First-principles data

Task: estimate the DFT-r2SCAN result for Ti at an interstitial site in monoclinic ZrO2 (P2_1/c, no. 14) (remark: the spin is unsure; a lower state may be missing).
Answer: number of unpaired electrons in the +4 charge state 0.0, number of unpaired electrons in the +3 charge state 1, number of unpaired electrons in the +2 charge state 0.0, number of unpaired electrons in the +1 charge state 1, number of unpaired electrons in the -1 charge state 1 and number of unpaired electrons in the -2 charge state 0.0

Q: What does rev-vdW-DF2 give for SiH3CH3 adsorbed on Si-terminated Mo3Si(110) (remark: this method missed its lab check on binding energies)?
A: The free energy of adsorption with harmonic vibrational contributions at 200 °C and 10 Pa is -0.19 eV, the free energy of adsorption with harmonic vibrational contributions at 300 °C and 10 Pa is 0.06 eV and the free energy of adsorption with harmonic vibrational contributions at 400 °C and 10 Pa is 0.31 eV.

Task: estimate the DFT-r2SCAN result for a Zn atom (bonded to 4 O; 2.96 Å from the defect) at an O vacancy (charge +2; the missing O was bonded to 2 In and 2 Zn; nearest metals Zn at 2.3 Å, In at 2.4 Å, Zn at 2.5 Å, In at 2.6 Å and Zn at 3.0 Å) in non-crystalline In–Ga–Zn oxide with [In]:[Ga]:[Zn] = 5:1:6 (remark: such values missed their lab check; a learned potential made the glass).
Answer: zinc-67 quadrupolar coupling C_Q 18.1 MHz and asymmetry parameter η of the electric field gradient tensor 0.16

Task: estimate the r²SCAN+rVV10 result for the reaction Si-O + H2O → Si-OH + H-O of one molecule with one Si-O bond in amorphous SiOₓ with x = 1.75 (modelled as Si40O70) (at one 1.63 Å bond picked for a low transition state, with the attacked Si bonded to 4 O, and the leaving O to 2 Si at an angle of 137° to the bond, with the molecule beside it, before it reacts) (remark: the glass is a bond-switching model).
Answer: distance between the attacked Si and the leaving O 1.63 angstrom, distance between the attacked Si and the O of the molecule 5.46 angstrom, separation of the migrating hydrogen from the molecule-derived oxygen 0.97 angstrom and d(O_leaving–H_transferred) 4.45 angstrom

Q: What does harmonic transition-state theory on rev-vdW-DF2 give for the reaction Ni(CO)2* → Ni(CO)* + CO* on Ni-terminated δ-Ni2Si(100) (axes b < a < c) (remark: this method missed its lab check on barriers)?
A: The log₁₀ of the forward rate constant kf (s⁻¹) at 200 °C is 11.5, the log₁₀ of the forward rate constant kf (s⁻¹) at 300 °C is 11.8, the log₁₀ of the forward rate constant kf (s⁻¹) at 400 °C is 12.0 and the log10 of the site-normalized backward rate constant in s⁻¹ at unit coverages, 300 °C is 8.4.

Q: What does transition-state theory on rev-vdW-DF2//r²SCAN+rVV10 (no better than guessing on published processes) give for the initial uptake of MoO2Cl2 after the inhibitor (dimethylamino)trimethylsilane (100 Pa; a full layer wherever it stays) on Si(100)-(2×1), with one Cl on each dimer atom versus amorphous HfO2 with 6.7 OH per nm² (precursor at 10 Pa) (remark: this method missed its lab check on sticking probabilities; first steps on ideal surfaces, not a film's selectivity; one patch of a glass that a learned potential made; the limits are for a further step that takes 1 s or no time; this approach missed its lab check on selectivity)?
A: The lower limit on log10 of the uptake rate on Cl-terminated Si normalized to that on HfO2 at 250 °C is -10.3 and the upper limit of log10 selectivity (ratio of uptake rates) for Cl-terminated Si over HfO2 at 250 °C is -3.4.

Q: What does DFT-PBEsol give for the band of the Si-H stretch of SiH bonded to B and two Si (one mode per cell) at the reacting site after the step BH3(g) → BH2* + H* (at the two atoms of one dimer (bare Si and bare Ge)) on otherwise H-covered Si(001)-2×1 (2.4 nm² cell) (remark: the product may have lower forms)?
A: The average length of the stretching bonds is 1.514 angstrom.

Task: estimate the harmonic transition-state theory on rev-vdW-DF2 result for the reaction Rh(C2H4)2(Cp)* → Rh(C2H4)(Cp)* + C2H4* on Rh(111) precovered with 10.2 O per nm² (1.57 nm² of surface per periodic cell) (remark: this method missed its lab check on clean surfaces' barriers; includes a transfer of charge that depends on the cell, and is probably overstated; may be too fast, as any rise to the separated fragments isn't counted).
Answer: log₁₀ of the forward rate constant kf (s⁻¹) at 200 °C 9.1, log₁₀ of the forward rate constant kf (s⁻¹) at 300 °C 9.9 and log₁₀ of the forward rate constant kf (s⁻¹) at 400 °C 10.4

Task: estimate the B3LYP-D4/C-PCM result for the first transition state in the aqueous cleavage of the Si-N bond of Si(NH2)(OH)2-NH2 (a cluster model of silicon nitride) by HF (3 further explicit waters, etchant at 1 mol/L, associative path; at this point: Si-F forms).
Answer: Si-N bond distance (bond to the leaving group) 1.863 angstrom, imaginary frequency (absolute value) 85 cm-1, internuclear distance of the nascent Si–F bond 2.600 angstrom and angle of the bond being formed to the leaving-group bond 179 °

Q: What does DFT-r2SCAN give for an O atom (bonded to 2 Ga and 1 Zn; 2.35 Å from the defect) at an O vacancy holding two H (charge +2; as one H on metal and a hydroxyl; the missing O was bonded to 2 In and 1 Ga; nearest metals Ga at 1.8 Å, In at 2.3 Å, In at 2.4 Å, Ga at 3.2 Å and In at 3.4 Å) in reduced-density amorphous InGaZnO4 (ρ = 5.24 g cm⁻³) (remark: not checked against measurements; a learned potential made the glass; without the cell's charged background, about 0.2 eV higher per unit of positive charge; with the core hole its sign may differ)?
A: The O 1s XPS binding energy shift (initial-state approximation) referenced to the mean of all O sites in the defect-free film is 0.40 eV and the initial-state ΔBE(O 1s) vs. the same atom without the defect is 0.47 eV.

Task: estimate the DD-PBE0 result for chlorine incorporated in place of oxygen in an amorphous oxide of In, Ga and Zn in the atomic ratio 10:1:1 (oxygen site, original nearest neighbors: Ga 1.86 Å, In 2.18 Å, In 2.24 Å, In 2.28 Å) (remark: a learned potential made the glass; not checked against measurements; one site in one model; the ion has left its site, so it's more like an interstitial near a neutral vacancy; includes a lasting rearrangement of the glass).
Answer: (+/−) defect level below the bottom of the conduction band -0.21 eV

Q: What does scalar-relativistic CCSD(T) give for the Mg–Hf pair (neutral atoms, isolated) (lowest-energy state found, zero impact parameter, as a function of c.m. collision energy) (remark: not checked against measurements)?
A: The internuclear separation at closest approach for E = 300 eV is 0.754 angstrom, the internuclear separation at closest approach for E = 1000 eV is 0.535 angstrom and the internuclear separation at closest approach for E = 3000 eV is 0.3692 angstrom.